Computed values

Formula & Symmetry & Case & Functional & Lattice constant a [Å] & Lattice constant c [Å] & Mean distance from the doped site to its 10 nearest neighbours [Å] & Change in volume per atom [%] \\
\hline
Li$_2$BaCd$_2$Ge$_2$ & No. 166 & point defect In$_\text{Ge}$, 1-in-8 replacement & r²SCAN & 4.625 & 26.41 & 3.133 & 1.817 \\